Simulation summary

compound & space group & system & method & remark & result \\
\hline
Li$_{2}$Rh$_{3}$As & No. 129 & - & r2SCAN & - & density 8.85 g/cm³; energy above competing phases 26 meV/atom; cohesive energy 4.17 eV/atom; states at Fermi level 0.33 per eV per atom \\
TlGaAlI$_{3}$ & No. 11 & (1 0 $\bar{1}$) surface & r2SCAN+rVV10 & - & surface energy 0.21 J/m2 \\
Ti$_{9}$PbTe & No. 160 & - & a learned potential, on a structure that the potential relaxed and DFT didn't & - & volume by a learned potential, on a structure that it relaxed and DFT didn't 17.94 Å³ per atom; formation energy by a learned potential, on a structure that it relaxed and DFT didn't -0.043 eV per atom; energy above rivals by a learned potential, on a structure that it relaxed and DFT didn't 161 meV per atom \\
Mg$_{3}$TiNi$_{2}$ & No. 227 & - & r2SCAN & - & bulk modulus 87 GPa \\
niobium ditelluride & No. 194 & - & r2SCAN+D4 & - & energy of formation -0.55 eV/atom \\
AlGe$_{2}$P & No. 25 & - & HSE06 & - & computed band gap 0.80 eV \\
MgPdO3 & R-3 & - & HSE06 & - & computed band gap 3.35 eV \\
CuPdO$_{2}$ & No. 98 & temperature: 300 & r2SCAN+U & without scattering by spins & lattice thermal conductivity in its best direction at 300 K by the Boltzmann equation in r2SCAN+U 61.06 W/(m K); mean lattice thermal conductivity with one isotope of each element at 300 K by the Boltzmann equation in r2SCAN+U 63.64 W/(m K); lattice thermal conductivity along a at 300 K by the Boltzmann equation in r2SCAN+U 61.06 W/(m K); lattice thermal conductivity along b at 300 K by the Boltzmann equation in r2SCAN+U 61.06 W/(m K); lattice thermal conductivity along c at 300 K by the Boltzmann equation in r2SCAN+U 57.63 W/(m K) \\
Ba$_{2}$CaZn$_{2}$As$_{2}$F$_{4}$ & No. 139 & - & r2SCAN & - & density 5.27 g/cm³; energy above competing phases 27 meV/atom; cohesive energy 4.34 eV/atom \\
WRhPt & No. 44 & spin-orbit: if heavy & the Boltzmann equation for a metal (r2SCAN, scaled by Ziman's formula, with PBEsol's spin-orbit correction) & - & phonon-limited resistivity at 77 K by Ziman's formula in r2SCAN, with any correction for spin-orbit coupling 2.12 μΩ cm \\
La$_{4}$As$_{3}$ & No. 220 & - & r2SCAN with the coupling to phonons & - & Sommerfeld coefficient γ in r2SCAN 34.72 mJ/(mol K²) \\
Na3SrFe2(PO4)3 & R-3c & - & r2SCAN+U & - & largest atomic moment 3.47 μB; magnetisation 0.00 T; lead of parallel spins over the best other order -4 meV per magnetic atom \\